{"compound": "Sr2CuP2O8", "space_group": "C2/m, no. 12", "method": "r2SCAN", "gap slope with pressure [meV/GPa]": 8.6, "calculated gap slope with log volume [eV]": -0.62, "calculated least direct gap slope with log volume [eV]": -0.76, "log moment slope with log volume": 0.07, "hydrostatic bulk modulus [GPa]": 71.6}
{"compound": "IrScCa2O6", "space_group": "P21/c, no. 14", "method": "r2SCAN", "quadrupole coupling size (Sc) [MHz]": 3.80, "highest NQR line (Sc) [MHz]": 0.755}
{"compound": "Ca4ZnAl3", "space_group": "Pmm2", "method": "r2SCAN", "volume [Å³/atom]": 27.1}
{"compound": "GaAlP2", "space_group": "P-4m2", "method": "r2SCAN", "field gradient Vzz (Ga) [×10²¹ V/m²]": 0.016, "field gradient's asymmetry (Ga)": 0.00, "quadrupole coupling size (Ga) [MHz]": 0.066, "highest NQR line (Ga) [MHz]": 0.033, "field gradient Vzz (Al) [×10²¹ V/m²]": 0.00, "field gradient Vzz (P) [×10²¹ V/m²]": -2.26}
{"compound": "Ga2Ni4YLa2", "space_group": "C2/m, no. 12", "method": "r2SCAN", "field gradient Vzz (La) [×10²¹ V/m²]": 7.42, "field gradient's asymmetry (La)": 0.21, "quadrupole coupling size (La) [MHz]": 37.0, "highest NQR line (La) [MHz]": 7.88, "field gradient Vzz (Y) [×10²¹ V/m²]": -7.66, "field gradient's asymmetry (Y)": 0.43}
{"compound": "Co2MnMgC", "space_group": "P4/mmm, no. 123", "method": "r2SCAN", "mean Bader charge (Mg) [e]": 1.57, "mean Bader charge (Mn) [e]": 0.27, "mean Bader charge (Co) [e]": -0.17, "mean Bader charge (C) [e]": -1.49}
{"compound": "Ca4Sr5", "space_group": "I4/mmm, no. 139", "method": "r2SCAN", "magnetic moment [μB/atom]": 0.09}
{"compound": "TiPrNaO4", "space_group": "P4/nmm, no. 129", "method": "r2SCAN", "remark": "4f levels left out", "gap slope with pressure [meV/GPa]": 19.5, "calculated gap slope with log volume [eV]": -2.43, "calculated least direct gap slope with log volume [eV]": -3.37, "hydrostatic bulk modulus [GPa]": 125}
{"compound": "Bi3AgBa2", "space_group": "Pmm2, no. 25", "method": "r2SCAN+rVV10", "interband ε2 (3 eV)": 9.5, "interband ε2 (5 eV)": 6.3}
{"compound": "Zn22Co3", "space_group": "C2/m, no. 12", "method": "r2SCAN", "resistivity times mean free path along worst axis [×10⁻¹⁶ Ω m²]": 18.3}
{"compound": "C16H32CuN14O6", "space_group": "P-1", "method": "HSE06", "sizes of the largest moments within atomic spheres (Cu) [μB]": 0.70}
{"compound": "MgCuSn", "space_group": "F-43m", "method": "r2SCAN", "interband ε2 (3 eV)": 43, "interband ε2 (5 eV)": 5.1}
{"compound": "ZnCd2O3", "space_group": "Imm2, no. 44", "method": "r2SCAN", "hole mass (along b) [m_e]": 1.4, "hole mass (along c) [m_e]": 1.7, "hole mass (along a) [m_e]": 2.3}
{"compound": "Mo3FeS4", "space_group": "P-1, no. 2", "method": "r2SCAN", "electron effective mass [m_e]": 5.10}
{"compound": "Mo6VTa", "space_group": "Cmmm, no. 65", "method": "r2SCAN", "shear modulus [GPa]": 113, "Young's modulus [GPa]": 294, "Poisson ratio": 0.31, "density [g/cm³]": 10.8, "hydrostatic bulk modulus [GPa]": 256, "universal anisotropy index": 0.36}
{"compound": "C12H16AgBF4N4O2", "space_group": "P-4, no. 81", "method": "r2SCAN+rVV10", "field gradient Vzz (Ag) [×10²¹ V/m²]": -4.05, "field gradient's asymmetry (Ag)": 0.00, "field gradient Vzz (B) [×10²¹ V/m²]": 0.00, "field gradient Vzz (O) [×10²¹ V/m²]": -19.1, "field gradient's asymmetry (O)": 0.82, "quadrupole coupling size (O) [MHz]": 11.9}